Simulation summary

When CuPt-ordered AlAs2Ga is calculated with hybrid DFT (HSE06) (remark: doubtful: it includes the strain energy of another functional's geometry), the formation energy from the elements is -0.55 eV atom⁻¹. When L21 InNi2Zr is calculated with RPA@r2SCAN, the formation energy from the elements is -0.46 eV atom⁻¹.